BN3TaZr3 (Cmcm); r²SCAN; density 8.86 g cm⁻³; energy relative to competing phases 30 meV per atom; cohesive energy of the solid 7.35 eV atom⁻¹; electronic DOS g(EF) 0.27 per eV per atom
Ag7F48GdInMn7 (P1); r2SCAN+U; density 4.57 g cm⁻³
yttrium disilicate (Y2Si2O7) (P21/m); r2SCAN+rVV10; density 4.11 g cm⁻³; energy relative to competing phases 8 meV per atom; cohesive energy of the solid 7.03 eV atom⁻¹ [experiment: Y2Si2O7 (β, C2/m): density = 4.02 g/cm³ (theoretical (X-ray) density)]
K2TaNbO6 (P-1); r²SCAN; density 4.58 g cm⁻³; energy relative to competing phases 57 meV per atom; cohesive energy of the solid 6.11 eV atom⁻¹
In7O12Sc (R3); r²SCAN; density 6.84 g cm⁻³; energy relative to competing phases 30 meV per atom; cohesive energy of the solid 4.82 eV atom⁻¹
Hf3SiB4 (P-6m2); r²SCAN; density 10.58 g cm⁻³; energy relative to competing phases 99 meV per atom; cohesive energy of the solid 6.98 eV atom⁻¹; electronic DOS g(EF) 0.16 per eV per atom
Hf2Sb (I4/mmm); r²SCAN; density 12.10 g cm⁻³; energy relative to competing phases 24 meV per atom; cohesive energy of the solid 5.59 eV atom⁻¹; electronic DOS g(EF) 0.59 per eV per atom
Hg4N7Zr8 (P-3m1); r²SCAN; density 9.66 g cm⁻³; cohesive energy of the solid 5.71 eV atom⁻¹; electronic DOS g(EF) 0.275 per eV per atom